At the GW (G0W0@r2SCAN) level, barium strontium magnesium sulfide (Ba2SrMgS4) (space group P2/m, No. 10) shows a computed minimum direct energy gap of 3.647 eV. At the SCAN level, intermetallic VPtGa (space group F-43m, No. 216) (at the lattice parameters of TaPtGa) shows a computed minimum direct energy gap of 0.761 eV. At the DD-r2SCANH level, GaHCl (space group I4/mmm, No. 139) shows a computed minimum direct energy gap of 5.158 eV. At the HSE06 level, MoLi3S3F3 (space group R3, No. 146) shows a computed minimum direct energy gap of 1.534 eV and a hole effective mass mh* harmonically averaged over directions of 0.409 m0. According to HSE06, lithium iridium selenide (LiIrSe2) (space group R-3m, No. 166) ((11-20) biaxial strain, ε = +3%) has a computed minimum direct energy gap of 1.856 eV. According to HSE06, Ga2InP2As (space group Cm, No. 8) has a computed minimum direct energy gap of 1.705 eV and a hole effective mass mh* harmonically averaged over directions of 0.193 m0. According to SG4, FrGaO2 (space group I-42d) has a computed minimum direct energy gap of 2.745 eV. According to revTPSS, Pb2Hg2SSeTe2 (space group Cmm2, No. 35) (remark: doubtful: the gap is so narrow that the bands may be crossed or inverted) has a computed minimum direct energy gap of 1.063 eV. At the DD-RSH-CAM level, Lu4N2O3 (space group C2/m, No. 12) (at the lattice parameters of La4N2O3) shows a computed minimum direct energy gap of 3.570 eV. At the r2SCAN level, ordered CaS0.5Se0.5 (space group R-3m, No. 166) shows a computed minimum direct energy gap of 3.378 eV. At the HSE06 level, Be2Zn3Se4Te (space group R3m) shows a computed minimum direct energy gap of 2.512 eV. At the r2SCAN0 level, zinc-blende InP (space group F-43m) (+2% biaxial strain in the (110) plane) shows a computed minimum direct energy gap of 2.116 eV, a strain energy per atom of 8.927 meV/atom and a half-trace of the in-plane stress tensor (compression negative) of 2.878 GPa. In the lab, unstrained InP (F-43m) shows a band gap of 1.35 eV (300 K).